[r2SCAN] B4C [Cm], interstitial K (remark: this charge state isn't settled): shortest K–C separation, defect charge -1 = 2.24 Å, shortest K–C separation, defect charge -2 = 2.24 Å